First-principles data

Task: estimate the the study of a defect (r²SCAN, against HSE06's band edges) result for a H_i center in Cd2 Hg1 S2 Se1 (Cmc21).
Answer: defect formation enthalpy at mid-gap EF under the growth conditions most favourable to the defect 0.78 eV

Task: estimate the the study of a defect (r²SCAN, against HSE06's band edges) result for a Cu_Mg center in Br1 Mg2 N1 (Pna21).
Answer: defect formation enthalpy at mid-gap EF under the growth conditions most favourable to the defect 2.08 eV

Q: What does the study of a defect (r²SCAN+rVV10, against HSE06's band edges) give for a H_i center in Bi1 Rb1 Se3 Tl2 (P213)?
A: The defect formation enthalpy at mid-gap EF under the growth conditions most favourable to the defect is 1.41 eV and the ΔE_form(H_i, q = +1) at the VBM is 0.52 eV.

Task: estimate the the study of a defect (r²SCAN+rVV10, against HSE06's band edges) result for a Sb_Te center in Bi4 Cl3 I1 O12 Te4 (P1).
Answer: defect formation enthalpy at mid-gap EF under the growth conditions most favourable to the defect 1.00 eV

Q: What does the study of a defect (r²SCAN, against HSE06's band edges) give for an Al_Ti center in N3 O2 Ta1 Ti2 (Cmcm)?
A: The defect formation enthalpy at mid-gap EF under the growth conditions most favourable to the defect is 1.68 eV.

Q: What does the study of a defect (r²SCAN, against HSE06's band edges) give for a H_i center in Cu2 Si1 Te4 Zn1 (Pmn21)?
A: The defect formation enthalpy at mid-gap EF under the growth conditions most favourable to the defect is 1.42 eV.

Q: What does the study of a defect (r²SCAN, against HSE06's band edges, with one trapped carrier's self-interaction removed) give for a La_Sr center in Ba1 Hf1 O8 Sr3 Ti1 (Amm2)?
A: The defect formation enthalpy at mid-gap EF under the growth conditions most favourable to the defect is -1.85 eV.

Task: estimate the the study of a defect (r²SCAN+rVV10, against HSE06's band edges, with one trapped carrier's self-interaction removed) result for a N_O center in Ge2 O3 (R-3).
Answer: defect formation enthalpy at mid-gap EF under the growth conditions most favourable to the defect 1.11 eV

Q: What does the study of a defect (r²SCAN+rVV10, against HSE06's band edges, with one trapped carrier's self-interaction removed) give for an Al_Sn center in magnesium tin nitride (MgSnN2) (Fd-3m)?
A: The defect formation enthalpy at mid-gap EF under the growth conditions most favourable to the defect is 0.80 eV.

Task: estimate the the study of a defect (r²SCAN+rVV10, against HSE06's band edges) result for a H_i center in Be4 Se1 Te3 (I-42m).
Answer: defect formation enthalpy at mid-gap EF under the growth conditions most favourable to the defect 1.88 eV

Task: estimate the the study of a defect (r²SCAN+rVV10, against HSE06's band edges) result for interstitial H in TeS (P3121).
Answer: defect formation enthalpy at mid-gap EF under the growth conditions most favourable to the defect 1.41 eV

Task: estimate the the study of a defect (r²SCAN, against HSE06's band edges) result for a H_i center in copper germanium sulphide (Cu2GeS3) (Imm2).
Answer: defect formation enthalpy at mid-gap EF under the growth conditions most favourable to the defect 1.54 eV